Simulation summary

ScNiAl5 in P4/mmm, #123; DFT (r2SCAN); reflectance at a wavelength of 450 nm 53 %; reflectance at a wavelength of 550 nm 57 %; reflectance at a wavelength of 633 nm 55 %; reflectance at a wavelength of 650 nm 54 %